[r2SCAN] LaCeGeSi (Amm2): field gradient Vzz (Ge) = -10.9 ×10²¹ V/m², field gradient's asymmetry (Ge) = 0.45, quadrupole coupling size (Ge) = 51.6 MHz, highest NQR line (Ge) = 8.46 MHz, field gradient Vzz (Si) = -3.64 ×10²¹ V/m², field gradient's asymmetry (Si) = 0.72
[r2SCAN] Ba₂Zn₄Sn₃Bi (P4̄m2): field gradient Vzz (Ba) = 3.25 ×10²¹ V/m², field gradient's asymmetry (Ba) = 0.45, quadrupole coupling size (Ba) = 18.6 MHz, highest NQR line (Ba) = 9.58 MHz, field gradient Vzz (Bi) = -56.1 ×10²¹ V/m², field gradient's asymmetry (Bi) = 0.00
[r2SCAN+rVV10] HfVAt6 (P-31m): field gradient Vzz (Hf) = -4.84 ×10²¹ V/m², field gradient's asymmetry (Hf) = 0.00, quadrupole coupling size (Hf) = 394 MHz, highest NQR line (Hf) = 84.5 MHz, field gradient Vzz (V) = 0.32 ×10²¹ V/m², field gradient's asymmetry (V) = 0.00
[r2SCAN+rVV10] Sn(CH3)2(SCN)2 (Pmmn): field gradient Vzz (S) = 19.5 ×10²¹ V/m², field gradient's asymmetry (S) = 0.23, quadrupole coupling size (S) = 32.8 MHz, highest NQR line (S) = 16.5 MHz